First-principles data

| Crystal | Symmetry | System | Functional | Remark | Result |
|---|---|---|---|---|---|
| regular Si-O bond near the HfO2/Si(001) interface | - | 0.4 Å into the Si from interface 1, the upper (001) face of Si against HfO2, total charge 0, reaction: Si-O + H2 → Si-H + H-O | HISS + transition-state theory with a kT/h prefactor | one path at one site in one model; not checked against measurements | log10 of the zero-point-corrected forward rate per second (at 125 °C) -16.2; log10 of the zero-point-corrected forward rate per second (at 400 °C) -4.1 |
| adsorbate-free Si0.5Ge0.5(100) with p(2×2) dimer buckling | - | one impact of a neutral 35 eV Ar atom, incident along the normal, aimed at a point 0.1 Å from the highest atom, which is Ge, on a line that passes 0.09 Å from Ge at the top and 1.84 Å from Ge 1.7 Å below the top, slab at 0 K, depths below the host's highest atom, negative above it | r²SCAN molecular dynamics | the slab is thin for this impact; one trajectory, not a mean | depth of the projectile (at 1 fs) -3.87 Å; depth of the projectile (at 6 fs) -3.22 Å; depth of the projectile (at 11 fs) -2.57 Å; depth of the projectile (at 16.2 fs) -1.92 Å; depth of the projectile (at 23.4 fs) -1.23 Å; depth of the projectile (at 43.8 fs) -1.71 Å |
| the aqueous oxidation of the Si-Ge bond of Si(OH)2-Ge on an edge of a ten-atom cage cut from silicon and capped with H, as on a (100) face, with Si elsewhere (a cluster model of SiGe) by HO2⁻ | - | 3 further explicit waters, etchant at 1 mol/L, multistep oxidation | ωB97M-V/SMD//B3LYP-D4 | this method missed its lab check; the change with temperature is unreliable; ωB97M-V's barriers for Ge and SiGe are far above those from measured etch rates | Gibbs energy barrier at 80 °C (largest rise from the reactants or any minimum reached first) 40.8 kJ/mol; log10 of the Eyring rate per bond in s⁻¹ (80 °C, 1 mol/L of etchant) 6.8 |
| ligand-exchange intermediate for TaF5(g) + In(CH3)3(g) → Ta(CH3)F4(g) + In(CH3)2F(g) | - | spin multiplicity 1, containing both the breaking and the forming bonds | PW6B95-D3(BJ)//ωB97X-D3(BJ) | not checked against measurements | enthalpy at 298 K relative to the separated reactants -71.5 kJ/mol |
| single Mg atom adsorbed at an A-type, square-microfaceted step of Ir(111) | - | - | transition-state theory on PBEsol with r²SCAN+rVV10's prefactor | the same calculation in r2SCAN+rVV10 missed its lab check on barriers | rate per path of hopping on the terrace (25 °C) 4e+10 s⁻¹; rate per path of hopping on the terrace (100 °C) 9.5e+10 s⁻¹ |
| SiH3CH3* dissociation to SiH2CH3* + H* on the (10-12) face of Si-terminated TaSi2 carrying 7.9 CH3 per nm² | - | slab area 1.53 × 10⁻¹⁴ cm² per cell | harmonic transition-state theory on optB88-vdW//rev-vdW-DF2 | the same calculation in rev-vdW-DF2 missed its lab check on clean surfaces' barriers; the surface itself rearranges; the layer rearranges into a lower form than its reference; an adsorbed state may be short-lived; the layer has a lower arrangement that the search missed; counts from the reactant's rearranged layer; the top may be too high, as its layer is in a higher form than the reactant's; only an estimate, as no saddle converged | log10 of the forward rate constant in s⁻¹ (200 °C) 10.4; log10 of the forward rate constant in s⁻¹ (300 °C) 10.8; log10 of the forward rate constant in s⁻¹ (400 °C) 11.1 |
| a Si dangling bond (backed by two Si and one O) with added Br near the interface of HfO2/SiO2 on Si(001) | - | 0.5 Å into the Si from interface 4, the lower (001) face of Si against SiO2 | r2SCAN meta-GGA | one site in one model; the site was built around H, so may be tight; a lower structure may be missing; its depth differs with its charge; not checked against measurements | binding energy (positive if bound) relative to a free Br atom (charge 0 before and after) 3.84 eV; binding energy (positive if bound) relative to a free Br atom (Fermi level at the VBM of Si) 3.84 eV; binding energy (positive if bound) relative to a free Br atom (Fermi level at mid-gap of Si) 3.84 eV; binding energy (positive if bound) relative to a free Br atom (Fermi level at the CBM of Si) 3.84 eV |
| amorphous In-Ga-Zn-O (In:Ga:Zn = 4:2:3) | - | In atom (bonded to 6 O; 3.68 Å from the defect) at an O vacancy with one H 2.8 Å away (charge -1; as H on metal; the missing O was bonded to 3 In; the metals nearest to the vacant site are In at 1.9 Å, In at 2.0 Å, In at 2.5 Å, In at 3.1 Å and In at 3.2 Å) | r2SCAN meta-GGA | not checked against measurements; a learned potential made the glass; metals trap two of the electrons, and in HSE06 such forms are almost never as stable as charge +1; without the cell's charged background, about 0.2 eV higher per unit of positive charge; with the core hole its sign may differ | initial-state In 1s binding-energy shift (relative to its element's mean in the defect-free film) -0.04 eV; initial-state In 1s binding-energy shift (relative to the same atom without the defect) -0.29 eV |
| monoclinic ZrO2 | #14 | C on the O site neighboring Ga on the Zr site, charge +1, on the O site with 3 Zr at 2.05 to 2.16 Å, atom: C with 2 O at 1.43 to 1.44 Å, 1 Ga at 1.89 Å and 1 Zr at 2.40 Å, part of the defect | PBEsol ΔSCF on r²SCAN geometries | such values missed their lab check; less sure, as charge may have moved towards the hole | core-level C 1s binding-energy shift (relative to interstitial C at charge +4) -6.09 eV |
| 2H-WS2:C (P63/mmc, [C] = 7.7×10²⁰ cm⁻³, 2.08% of S sites) | - | layered bulk, neutral dopants in a periodic supercell, undoped r2SCAN+rVV10 lattice parameters, without SOC | HSE06 on r²SCAN+rVV10 geometries | not checked against measurements; the valence band edge is ill-defined | shift on doping of the lowest level into which the valence band edge splits -0.249 eV; spectral weight of the lowest level into which the valence band edge splits 71 %; shift on doping of the second-lowest level into which the valence band edge splits 0.799 eV; spectral weight of the second-lowest level into which the valence band edge splits 25 % |
| amorphous In-Ga-Zn oxide (In:Ga:Zn = 1:3:6) | - | Zn atom (neighbours O at 1.93, 1.98 and 2.00 Å; H at 1.62 Å; nearest metal Zn at 2.72 Å; 1.62 Å from the defect) at an O vacancy holding one H (charge -1; as H on metal; the missing O was bonded to 1 Ga and 3 Zn; nearest metals Zn at 1.9 Å, Zn at 2.0 Å, Ga at 2.1 Å, Zn at 2.7 Å and Ga at 2.8 Å) | r2SCAN meta-GGA | not checked against measurements; a learned potential made the glass; metals trap two of the electrons, and in HSE06 such forms are almost never as stable as charge +1; without the cell's charged background, about 0.2 eV higher per unit of positive charge; with the core hole its sign may differ | initial-state Zn 1s binding-energy shift (relative to its element's mean in the defect-free film) 0.42 eV; initial-state Zn 1s binding-energy shift (relative to the same atom without the defect) 0.44 eV |
| HCl-adsorbed Cu2O(111) (surface density 4.8 HCl nm⁻², no preadsorbed species) | - | periodic surface cell, 1.24 nm² in area | r²SCAN+rVV10 | a rebuilt layer, which a real surface needn't reach | mean Bader charge (added Cl bonded to 1 Cu) -0.60 e; mean Cl-Cu bond length (added Cl bonded to 1 Cu) 2.084 Å |